First-principles data

According to PBEsol, N substituting for O in YAlO3 (R-3c) (8.33% N) has a total magnetic moment per cell of 1 Bohr magnetons and a max. atomic spin moment ms of 0.688 Bohr magnetons.